## InGaZnO4 (indium gallium zinc oxide) (space group #10), V_In-W_In complex, Ga and Zn ordered in rows, charge +1, spin 1/2, on the In site with 6 O at a mean 2.19 Å and the In site with 6 O at a mean 2.19 Å, about C1 symmetry, nucleus: In with 6 O at 2.13 to 2.24 Å, 5.06 Å from the atom with the most spin
r2SCAN on HSE06 geometries results
NQCC of ¹¹⁵In: 152 MHz
N↑ − N↓ in the atom's Voronoi cell: 0.000 electrons